Computed values

Formula; Space group; System; Theory; Remark; Result
monoclinic HfO₂; P2₁/c; yttrium–vacancy defect pair (Y_Hf–Vac_O), on the O site with 3 Hf neighbours at a mean 2.08 Å, net spin 0 μB at charge +1 and 1 μB at charge 0, in a metastable form at charge 0; DD-r2SCAN; such values missed their lab check; "vertical emission energy for radiative electron capture at charge state +1 0.89 eV; E_abs for electron photoemission to the conduction band from q = 0 (vertical) 3.59 eV"
cubic Y₂O₃; -; germanium-on-yttrium substitution (Ge_Y), on the Y site with 6 O neighbours at a mean 2.28 Å, net spin 1 μB at charge 0 and 0 μB at charge -1; HISS; "one charge is never the lowest (negative U); such values missed their lab check"; "vertical emission energy for radiative electron capture at charge state 0 0.91 eV; E_abs for electron photoemission to the conduction band from q = -1 (vertical) 4.28 eV"
bixbyite In₂O₃; -; nitrogen–hydrogen defect pair (N_O–Hᵢ), net spin 1 μB at charge +1 and 0 μB at charge 0, in a metastable form at charge +1; HSE; "one charge is never the lowest (negative U); the host also self-traps holes; such energies were too low in their lab check"; "vertical PL energy, valence band hole captured by the defect at q = 0 0.07 eV; vertical valence-band-to-defect transition energy, initial charge +1 1.77 eV"
corundum (Al₂O₃); -; carbon-on-aluminum substitution (C_Al), net spin 2 μB at charge +3 and 1 μB at charge +2; HISS; such values missed their lab check; "vertical emission energy for radiative electron capture at charge state +3 7.06 eV; vertical valence-band-to-defect transition energy, initial charge +3 2.39 eV"
β-Ga₂O₃; C2/m; lithium–vacancy defect pair (Li_Ga–Vac_O), on the Ga site with 6 O neighbours at a mean 2.00 Å and the O site with 3 Ga neighbours at a mean 1.87 Å, net spin 1 μB at charge -1 and 0 μB at charge -2, in a metastable form at charge -1; DD-r2SCAN; "one charge is never the lowest (negative U); such values missed their lab check"; "vertical emission energy for radiative electron capture at charge state -1 0.63 eV; E_abs for electron photoemission to the conduction band from q = -2 (vertical) 3.55 eV"
4H-SiC; -; beryllium–magnesium defect pair (Be_Si–Mg_Si), on the quasi-cubic site of Si and the quasi-cubic site of Si, net spin 0 μB at charge -2 and 1 μB at charge -3, in a metastable form at charge -3; DD-r2SCAN; "the spin is unsure; the pair isn't bound at some charges; such values missed their lab check"; "vertical emission energy for radiative electron capture at charge state -2 1.38 eV; E_abs for electron photoemission to the conduction band from q = -3 (vertical) 2.25 eV; vertical PL energy, valence band hole captured by the defect at q = -3 1.25 eV; vertical valence-band-to-defect transition energy, initial charge -2 2.12 eV"